{"compound": "ordered In0.4Ga0.6P0.4As0.6", "space_group": "#160", "method": "PET-OMAD-S (machine-learned potential)", "volume [Å³ per atom]": 23.8}
{"compound": "ordered Cd0.75Zn0.25Se", "space_group": "#121", "method": "HSE", "volume [Å³ per atom]": 27.4}
{"compound": "MgHfSiO5", "space_group": "#9", "method": "GGA-PBEsol", "volume [Å³ per atom]": 12.2}
{"compound": "FrCs2I3Cl6", "space_group": "#12", "method": "r²SCAN", "volume [Å³ per atom]": 36.7}
{"compound": "CsKZrF6", "space_group": "#149", "method": "r²SCAN", "volume [Å³ per atom]": 23.2}
{"compound": "Ta2VB4", "space_group": "Immm", "method": "HSEsol", "volume [Å³ per atom]": 9.6}
{"compound": "Al2Se5", "space_group": "C2/m", "system": "-2% uniaxial strain along [010]", "method": "rVV10", "volume [Å³ per atom]": 25.5}
{"compound": "HfLi", "space_group": "#129", "method": "AM05", "volume [Å³ per atom]": 20.6}
{"compound": "Ti6PdAs2", "space_group": "P-62m", "method": "r²SCAN+SOC", "volume [Å³ per atom]": 16.2}
{"compound": "ordered CaCd0.5Zn1.5Te3", "space_group": "#156", "method": "GGA-PBEsol", "volume [Å³ per atom]": 33.2}
{"compound": "MgHg2Be2ZnS6", "space_group": "Cm", "method": "r²SCAN", "volume [Å³ per atom]": 20.0}
{"compound": "Pb2Sn2CdTe5", "space_group": "P3m1", "method": "r²SCAN", "volume [Å³ per atom]": 34.7}